First-principles data

low-density a-InGaZnO4 (ρ = 5.24 g/cm³), O vacancy (charge +1; the missing O was bonded to 1 In, 1 Ga and 1 Zn; nearest metals Ga at 1.5 Å, Zn at 2.0 Å, In at 2.4 Å, Zn at 3.0 Å and In at 3.6 Å) | HSE06 on r2SCAN geometries (remark: not checked against measurements; a learned potential made the glass; this form is never the stable one in HSE06) | In, Ga and H hyperfine-induced ESR width (SD of the full spectrum about its centre): 64.7 mT | rms width of the whole ESR spectrum from In, Ga and H hyperfine coupling with the dominant nucleus omitted: 12.4 mT | fractional spin participation ratio in a supercell of approximately 170 atoms: 0.038
M-phase (P21/c) HfO2 (110) film with 8 layers of metal ions and vacuum on both sides, 3 added O (peroxo) per side per 38 Å² cell | r2SCAN+rVV10 (remark: not checked against measurements) | mean bond length of peroxide O bound to 3 cations (at the surface): 2.25 Å | mean Bader charge of peroxide O bound to 3 cations (at the surface): -0.75 e
polar orthorhombic (Pca2_1) ZrO2, La on 6.25% of cation sites, Si on 3.12% of cation sites, compensating O vacancies on 1.56% of O sites, zero stress, one Zr29La2SiO63 special quasirandom structure (SQS) | r2SCAN meta-GGA (remark: not checked against measurements) | lattice parameter a: 5.302 angstrom | b lattice parameter: 5.117 angstrom | c lattice parameter: 5.143 angstrom
antipolar orthorhombic Pbca Hf0.5Zr0.5O2 with a magnesium cation fraction of 3.12% and a compensating oxygen-vacancy concentration of 1.56% of O sites, polar-phase (111) in-plane lattice, ε∥ = +1%, this phase in its lowest-energy epitaxial orientation, single quasirandom Zr16Hf15MgO63 supercell | r2SCAN+rVV10 | average Bader charge per Mg atom: 1.77 e | average Bader charge per Hf atom: 2.73 e | average Bader charge per Zr atom: 2.69 e | average Bader charge per O atom: -1.36 e
TiP-type hafnium monophosphide | rev-vdW-DF2 (remark: not checked against measurements) | E_f (from solid Hf and black phosphorus): -1.3 eV atom⁻¹
SiO2 cluster model Si(OH)3-OSiH3 in the intermediate state of its Si–O bond-breaking reaction with HCl in water, 3 further explicit waters, etchant at 1 mol/L, its parts already together, associative path; at this point: adduct | B3LYP-D4/C-PCM (remark: a structure keeps a stray imaginary mode) | silicon–oxygen separation along the bond to the leaving group: 1.839 angstrom | new Si–Cl bond length: 2.315 angstrom | angle between the newly formed bond and the leaving-group bond: 178 °
Al adsorbed on free-standing single-layer 2H-MoS2 | HSE06 hybrid DFT | favored charge state with the Fermi energy at the gap centre: 1 e | q_max (stable charge states): 1 e | most negative stable charge state: 0.00 e
gaseous AsMe3⁺, doublet, cation of: trimethylarsine | ωB97X-D3(BJ) | Hirshfeld charge q(As): 0.54 e | charge per CH3 ligand (Hirshfeld): 0.15 e | net Hirshfeld spin population at the As site: 0.72 | Hirshfeld spin on each CH₃ ligand: 0.09
corundum (aluminum(III) oxide), Ti in an interstitial position (Ti(i)) | r2SCAN with HSE06 band edges (remark: a lower state may be missing; the guest may have taken a host atom's site; an unsure finite-size correction; such peaks were too low in GaN) | emission peak energy for radiative electron capture in charge state +4: 3.69 eV
wurtzite aluminium nitride in P63mc, no. 186, Cl replacing N (Cl(N)), charge +2, atom: Al with 3 N at 1.82 to 1.83 Å and 1 Cl at 2.29 Å, 2.3 Å from the defect | r2SCAN ΔSCF (remark: such values missed their lab check, which had only other elements) | Al 2p binding energy shift with respect to the pristine bulk: 1.55 eV | initial-state term of ΔEB(Al 2p) (defective minus perfect crystal): 1.56 eV | final-state contribution to the Al 2p core-level shift relative to the perfect crystal: -0.01 eV
otherwise H-passivated Si(001)-2×1 surface with rebonded SB steps, reaction GeH4(g) → GeH3* + H* (dissociative adsorption) at two neighbouring rebonded atoms at a step's foot (bare Ge and bare Ge), 4.73 nm² supercell | rev-vdW-DF2//r2SCAN+rVV10 (remark: not checked against measurements) | adsorption energy prior to reaction, negative for binding: -0.45 eV | E(product) − E(separated reactants): -1.97 eV
gallium monoarsenide in F-43m, no. 216, pure shear stress on the (111) plane in the [-1-12] direction | r2SCAN meta-GGA | separation of the gallium–arsenic neighbours most extended by the load when sheared to 17.5% strain: 2.501 angstrom | separation of the gallium–arsenic neighbours most extended by the load when sheared to 21% strain: 2.526 angstrom | separation of the gallium–arsenic neighbours most extended by the load when sheared to 24.5% strain: 2.557 angstrom | separation of the gallium–arsenic neighbours most extended by the load when sheared to 28% strain: 2.597 angstrom | separation of the gallium–arsenic neighbours most extended by the load when sheared to 31.5% strain: 2.646 angstrom | separation of the gallium–arsenic neighbours most extended by the load when sheared to 35% strain: 2.699 angstrom
InGaZnO4 (R3m) with W on 25% of the Ga sites (3.1×10²¹ cm⁻³), crystal with Ga and Zn in separate layers, periodic array of neutral dopants, at the undoped r2SCAN lattice, site symmetry m, no spin-orbit coupling | HSE06 on r2SCAN geometries (remark: not checked against measurements; another form is close in energy, and other methods may prefer it; dopant states pin the Fermi level, so the carrier count is an estimate) | mean energy of the second-lowest majority-spin W d level in the conduction band (above the valence band edge): 3.57 eV | bottom of the second-lowest majority-spin W d level in the conduction band (above the valence band edge): 3.46 eV | top of the second-lowest majority-spin W d level in the conduction band (above the valence band edge): 3.62 eV | filling of the second-lowest majority-spin W d level in the conduction band: 96 % | share on W of the second-lowest majority-spin W d level in the conduction band: 72 %
non-crystalline Ga2O3, Ga atom (bonded to 4 O; to 5 O without the defect; 2.28 Å from the defect) at an O vacancy holding one H (charge +1; as H on metal; the missing O was bonded to 3 Ga; nearest metals Ga at 1.8 Å, Ga at 2.0 Å, Ga at 2.3 Å, Ga at 3.1 Å and Ga at 3.2 Å) | HSE06 on r2SCAN geometries (remark: such values missed their lab check; a learned potential made the glass) | ⁷¹Ga C_Q: 29.3 MHz
Ru (0001), bare, reaction AlMe2(OiPr) → AlMe(OiPr)* + Me* (AlMe2(OiPr) = isopropoxodimethylaluminium) at a full inhibitor layer of acetic acid (bound by AcOH → C2H3O2* + ½ H2; 7.6 per nm²), less one molecule per cell,, 1.57 nm² supercell, gas pressure 10 Pa | transition-state theory on optB88-vdW//r2SCAN+rVV10 (remark: not checked against measurements; from a constrained structure, not a true saddle; with estimated vibrations) | log10 of the rate constant from the adsorbed state in s⁻¹ at 250 °C: 3.2
isolated Rh⁰–I⁰ atom pair, energies in the center-of-mass system, collision at zero impact parameter, lowest state found | scalar-relativistic Hartree-Fock (remark: not checked against measurements) | closest-approach distance at 1000 eV: 0.720 angstrom | closest-approach distance at 3000 eV: 0.519 angstrom
Pca2_1 Hf0.5Zr0.5O2 (010) slab in vacuum (12 cation layers), polar axis: c, ordering: alternate Hf and Zr planes, adsorbates: none | r2SCAN+rVV10 (remark: not checked against measurements) | diagonal component of the surface stress tensor along the 5.06 Å cell edge (tension positive): -2.28 N/m | surface stress component perpendicular to the 5.06 Å axis (positive in tension): 1.05 N/m | absolute off-diagonal component of the surface stress tensor, with one axis along the 5.06 Å cell edge: 0.08 N/m
5-atom antimony cluster on the (111) surface of silicon, each top Si atom capped by one H, no chemical reaction with the support | rev-vdW-DF2 (remark: the same calculation in r2SCAN+rVV10 missed its lab check; rests on an intact structure that is metastable against reacting with the surface) | energy of the heaped or upright form less the flat-lying form: -0.85 eV
cadmoselite (cadmium(II) selenide), F in an interstitial position (F(i)) | r2SCAN+rVV10 | F–Se nearest-neighbour bond length for charge +1: 1.86 angstrom
bare Mo(110), reaction Ru(tmm)(CO)3 → C7H5O3Ru* + H* (by C-H scission; Ru(tmm)(CO)3 = tricarbonyl(trimethylenemethane)ruthenium), 1.12 nm² cell, gas at 10 Pa | transition-state theory on r2SCAN+rVV10 (remark: this method missed its lab check on sticking probabilities; assumes that the H is carried off; the adsorbed molecule has a nearly broken bond; with estimated vibrations) | log10(net TOF / s⁻¹) at 150 °C, without competing reactions: 4.2 | log10(net TOF / s⁻¹) at 250 °C, without competing reactions: 4.2 | log10(net TOF / s⁻¹) at 350 °C, without competing reactions: 4.1 | log10(net TOF / s⁻¹) at 450 °C, without competing reactions: 4.1
β-trisilicon tetranitride, As replacing N (As(N)), charge +1, spin 1/2, on the N site with 3 Si at a mean 1.73 Å, about C3h symmetry, nucleus: Si with 4 N at 1.73 to 1.77 Å, 3.38 Å from the atom with the most spin, mean of 6 alike | DD-PBE0 on HSE06 geometries (remark: this charge is never the stable one; the isotropic part lacks core polarization) | ²⁹Si isotropic hyperfine coupling constant: 2.54 MHz | anisotropic part b of the silicon-29 hyperfine interaction (where A∥ = a + 2b): -0.47 MHz
ZnMe2 adsorbed on α-cristobalite SiO2(101) with 2.4 OSiMe3 and 2.4 OH per nm², coverage 0.61 per nm², intact | HSE06-D3//r2SCAN+rVV10 (remark: not checked against measurements; distant slab atoms move, so it may depend on the cell's size; one of several forms of this termination) | Ead (negative values indicate attraction to the surface): -0.65 eV
the gas-phase dissociation SiCl3(OtBu)⁻ → SiCl3 + OtBu⁻ | ωB97M-V//ωB97X-D3(BJ) (remark: not checked against measurements) | energy change on dissociation at 0 K: 3.60 eV
RuHF4···SiHCl2F product complex formed by gas-phase ligand exchange between RuF5 and SiH2Cl2, quartet state | ωB97M-V//ωB97X-D3(BJ) (remark: not checked against measurements) | 298 K enthalpy referenced to the isolated reactants: -251.2 kJ mol⁻¹
zinc-blende aluminum monophosphide in F-43m, no. 216, Ti in an interstitial position (Ti(i)) | r2SCAN meta-GGA | Q_Bader(Ti), q = +4: 1.55 e | Q_Bader(Ti), q = +3: 1.42 e | Q_Bader(Ti), q = +2: 1.18 e | Q_Bader(Ti), q = +1: 0.95 e
Si(OH)-NH + HF/H3O⁺ reaction (aq, Si–N cleavage, corner site of the Si4(NH)6 cage model of silicon nitride, other corners bearing H), reactants plus 3 explicit H2O, preformed etchant complex conc. 1 M, direct non-adduct route | ωB97M-V/SMD//B3LYP-D4 (remark: this method missed its lab check; the change with temperature is unreliable; ωB97M-V's Si-N barriers are far below those from measured etch rates) | activation free energy at 80 °C (largest rise from the reactants or any earlier minimum): 11.3 kJ mol⁻¹ | lg(k/s⁻¹) per bond from Eyring theory at 80 °C and c(preassociated etchant) = 1 mol/L: 11.2
CC(CF3)O(ads) on Rh(211) | rev-vdW-DF2 (remark: this method missed its lab check) | formation energy w.r.t. CH4(g) + H2O(g) + HF(g) + H2(g): 4.50 eV
a-InGaZnO (In:Ga:Zn = 3:1:2), O atom (bonded to 4 In and 1 Zn at 2.11 to 2.49 Å), defect-free, melt-quenched sample 6 | LAK on r2SCAN geometries (remark: such values missed their lab check; a learned potential made the glass; the sign means little, as η is near 1) | nuclear quadrupole coupling constant C_Q of ¹⁷O: -1.96 MHz
CH2OH* decomposition to CH2* + OH* on an Ni-terminated δ-Ni2Si(100) slab with axes labelled so that b < a < c | harmonic transition-state theory on optB88-vdW//rev-vdW-DF2 (remark: the same calculation in rev-vdW-DF2 missed its lab check on barriers) | log10(k1/s⁻¹), forward step, T = 200 °C: 8.7 | log10(k1/s⁻¹), forward step, T = 300 °C: 9.5 | log10(k1/s⁻¹), forward step, T = 400 °C: 10.1 | log10 of the backward rate constant in site⁻¹ s⁻¹ at 300 °C and unit coverages: 2.5
the reaction Co(CO)3(NO)(g) + 2 SiH4(g) → CoSi2(s) + 3 CO(g) + 3/2 H2(g) + NH3(g) + H2O(g) | r2SCAN+rVV10//rev-vdW-DF2 (remark: this method missed its lab check, putting depositions too far uphill) | ΔEel for the reaction: -2.47 eV | Gibbs free energy of reaction at 200 °C and 1 bar partial pressure of each gas: -4.36 eV | Gibbs free energy of reaction at 300 °C and 1 bar partial pressure of each gas: -4.78 eV | Gibbs free energy of reaction at 400 °C and 1 bar partial pressure of each gas: -5.21 eV
Cu(110) slab, initially bare, with O surface coverage of 8.4 atoms per square nanometre, removal of one surface atom as CuO(g), 0.72 nm² supercell | r2SCAN+rVV10 (remark: not checked against measurements; a rebuilt layer, which a real surface needn't reach; an upper bound) | lowest removal energy found among the sites, with any ligands supplied by the surface: 5.81 eV
reaction cyclo[CH2CH2CH2CH2CHCH]* → cyclo[CH2CH2CH2CHCHCH]* + H* on Al-terminated γ-TiAl(110) | rev-vdW-DF2 (remark: not checked against measurements) | reaction energy E_rxn, non-interacting separate adsorbates: -0.16 eV